Simulation summary

1. zinc-blende GaN (No. 216), C_N defect, 1 in 16: DFT-PBE (remark: doubtful) substitution energy 3.3 eV